Computed values

The 197Au Mössbauer spectrum of Mg4AuIn2 (space group I4/mmm) was studied in DFT (r2SCAN), where its quadrupole splitting (Au) equals 1.54 mm/s, its field gradient Vzz (Au) equals 14.5 ×10²¹ V/m² and its field gradient's asymmetry (Au) equals 0.00. Within DFT (r2SCAN), the 197Au Mössbauer spectrum of V6RhAu (space group Pm-3) is found to have a quadrupole splitting (Au) of -0.07 mm/s, a field gradient Vzz (Au) of -0.64 ×10²¹ V/m² and a field gradient's asymmetry (Au) of 0.76. Within DFT (r2SCAN), the 193Ir Mössbauer spectrum of Mg17IrAl11 (space group Cm) is found to have a quadrupole splitting (Ir) of -0.57 mm/s, a field gradient Vzz (Ir) of -3.67 ×10²¹ V/m² and a field gradient's asymmetry (Ir) of 0.05. Within DFT (r2SCAN), the 193Ir Mössbauer spectrum of MgTiIr4Zn2 (space group P4/mmm) is found to have a quadrupole splitting (Ir) of -0.38 mm/s, a field gradient Vzz (Ir) of -2.44 ×10²¹ V/m² and a field gradient's asymmetry (Ir) of 0.32.